Computed values

Formula & Symmetry & Functional & Result \\
\hline
chalcopyrite BeSiN2 & I-42d & evGW0@r²SCAN & computed lowest direct band-gap energy E_dir 5.240 eV \\
ordered K0.5Rb1.5PtH2 & P-4m2 & DD-r²SCANH & computed lowest direct band-gap energy E_dir 4.023 eV \\
potassium gallium bromide K4GaBr5 & I4 & MN12-SX & computed lowest direct band-gap energy E_dir 4.178 eV \\
NaCaYF6 & P3 & HSE & computed lowest direct band-gap energy E_dir 9.828 eV; Hill-averaged shear modulus GH 45.30 GPa; aggregate Young's modulus Y (VRH) 115.0 GPa; elastic stiffness coefficient c11 138.3 GPa; elastic stiffness coefficient c12 51.24 GPa; elastic stiffness coefficient c13 55.10 GPa \\